When an iron substitutional on silicon in ZnSiO$_3$ (zinc metasilicate) [R32, No. 155] (1-in-8 replacement) is calculated with GGA-PBEsol, the lattice parameter a is 4.933 Å, the lattice constant c is 12.86 Å, the average bond length at the dopant site (6 nearest neighbors) is 1.947 Å and the change in average atomic volume is 1.382 %.
We ran GGA-PBEsol on AgNa$_2$LiO$_2$ [C2/c, No. 15] (remark: doubtful: it includes the strain energy of another functional's geometry) and found that its alloy formation enthalpy from the Ibam parent compounds LiAg$_3$O$_2$ and LiNa$_3$O$_2$ is -78.38 meV per atom.